Q: What does HISS give for the (100) surface of EuHBr (space group P4/nmm) (4.1 Å film)?
A: The ionization potential is 5.33 eV.

Task: estimate the r²SCAN result for a sheet of ScGeBiTe₄ (remark: doubtful).
Answer: ionization potential 6.02 eV

Task: estimate the WC result for the rhombohedral Zn₃Mg₂Se₄Te (11-20) surface (space group R3m, No. 160) (6.2 Å film).
Answer: ionization potential 5.64 eV

Q: What does SCAN+rVV10 give for the (100) surface of CsCNSe (space group Pnma) (8.1 Å film)?
A: The ionization potential is 5.50 eV.

Q: What does TASK give for the monoclinic Pb₄AsI₅ (100) surface (space group C2/m, No. 12) (9.6 Å film)?
A: The ionization potential is 5.08 eV.

Q: What does HSE06@PBE give for a sheet of monoclinic Sn₃S₄Se₂ (space group C2/m, No. 12) (1 layer)?
A: The ionization potential is 6.67 eV.

Q: What does MS-PBEl give for the (11-20) surface of Mg2Cd3S4Se (space group R3m) (4.1 Å film)?
A: The ionization potential is 6.01 eV.

Q: What does r²SCAN give for a sheet of trigonal HfSTe (space group P3m1, No. 156) (3 layers)?
A: The ionization potential is 4.78 eV.

Q: What does HSE06 give for the tetragonal CuRu₂O₆ (100) surface (space group P4₂/mnm, No. 136) (9.0 Å film)?
A: The ionization potential is 6.78 eV.

Q: What does HSE06 give for the rhombohedral Y₂MgGeO₆ (11-20) surface (space group R-3, No. 148) (5.4 Å film)?
A: The ionization potential is 7.19 eV.

Task: estimate the PBEsol result for the tetragonal Cd₄AsSe₂I (100) surface (space group I-42m, No. 121) (12.4 Å film).
Answer: ionization potential 5.09 eV

Q: What does PBEsol give for the (100) surface of Mg4MnSTe4 (space group I-4) (19.7 Å film)?
A: The ionization potential is 5.05 eV.

Task: estimate the PBEsol+D3(BJ) result for the monoclinic AlInPSb (010) surface (space group Cc, No. 9) (17.0 Å film).
Answer: ionization potential 4.86 eV

Q: What does LDA give for the orthorhombic GeSi₃ (001) surface (space group Pmmn, No. 59) (5.5 Å film, hydrogen-capped)?
A: The ionization potential is 5.34 eV.

Q: What does r²SCAN give for the rhombohedral HgCdS₂ (10-10) surface (space group R-3m, No. 166) (5.9 Å film)?
A: The ionization potential is 4.60 eV.

Task: estimate the PBEsol+D3 result for the chalcopyrite GaCuSe₂ (110) surface (7.9 Å film).
Answer: ionization potential 5.13 eV

Q: What does rVV10 give for a sheet of monoclinic PtSn₄S₉Se (space group Cm, No. 8) (2 layers) (remark: doubtful)?
A: The ionization potential is 6.64 eV.

Task: estimate the N12 result for the orthorhombic GaInNAs (110) surface (space group Pmc2₁, No. 26) (16.4 Å film).
Answer: ionization potential 4.76 eV

Task: estimate the PBEsol result for the tetragonal ZrMgN₂ (101) surface (space group I4₁/amd, No. 141) (12.0 Å film).
Answer: ionization potential 4.29 eV

Task: estimate the HLE17 result for a (100) film of MgK₂GeSe₄ (about 12 Å thick (on the ordered crystal's own axes)).
Answer: ionization potential 7.04 eV

Q: What does r2SCAN+SOC give for the (11-20) surface of HgInPSe (space group R3m) (6.3 Å film)?
A: The ionization potential is 5.57 eV.

Task: estimate the r²SCAN result for the rhombohedral BiKSSe (11-20) surface (space group R3m, No. 160) (8.3 Å film).
Answer: ionization potential 4.60 eV

Task: estimate the r²SCAN result for the tetragonal TlAuS₂ (100) surface (space group P4/mbm, No. 127) (7.4 Å film).
Answer: ionization potential 5.48 eV

Task: estimate the r²SCAN result for the orthorhombic Cu₂MgSiS₂Se₂ (110) surface (space group Fmm2, No. 42) (13.8 Å film).
Answer: ionization potential 5.59 eV

Q: What does LDA give for the (11-20) surface of Ga2Al2P3As (space group P3m1) (7.8 Å film)?
A: The ionization potential is 5.78 eV.

Task: estimate the HSEsol result for the monoclinic InMoO₄ (001) surface (space group P2₁/c, No. 14) (3.6 Å film).
Answer: ionization potential 6.18 eV

Q: What does PBEsol give for the rhombohedral InCdAsS (11-20) surface (space group R3m, No. 160) (10.6 Å film)?
A: The ionization potential is 5.32 eV.

Task: estimate the r²SCAN result for the beta-LaS₂ (100) surface (12.1 Å film).
Answer: ionization potential 4.29 eV

Q: What does PBEsol give for the (010) surface of Na2CrF4 (space group P21/c) (9.4 Å film)?
A: The ionization potential is 2.73 eV.

Task: estimate the PBEsol result for a sheet of MgPSe₃.
Answer: ionization potential 5.91 eV

Task: estimate the PBEsol+D3(BJ) result for the (11-20) surface of CdAlSbS (space group R3m) (4.3 Å film).
Answer: ionization potential 5.46 eV

Task: estimate the r²SCAN result for the monoclinic SnPb₄S₅ (010) surface (space group C2/m, No. 12) (4.1 Å film).
Answer: ionization potential 4.92 eV